Calculated properties

formula & symmetry & system & theory & remark & result \\
\hline
As$_{5}$GaIn$_{5}$P & #156 & S$_{As}$ center (site 2 of 5), substituted fraction x = 1/15 & DFT-PBEsol & - & substitutional energy -0.3 eV \\
cubic O$_{3}$Re & #221 & vanadium-on-Re substitution, substituted fraction x = 1/8 & RPBE & doubtful: the k-mesh, or the interpolation on it, may be too coarse & electronic density of states near the Fermi level (within about 0.4 eV) 0.219 states/eV per atom \\
Al$_{2}$AsP & #160 & - & DFT-PBE & - & a-axis lattice constant 3.975 Å; lattice parameter c 19.48 Å; crystal density 2.987 g cm⁻³; average nearest-neighbor distance ⟨d$_{NN}$⟩ 2.412 Å; average distance d$_{avg}$ from P to the 4 nearest atoms 2.410 Å \\
SSeW & #187 & Br$_{Se}$ center (site 2 of 2), substituted fraction x = 1/16 & PBE+D3(BJ) & doubtful: the cell isn't fully relaxed & substitutional energy 1.3 eV \\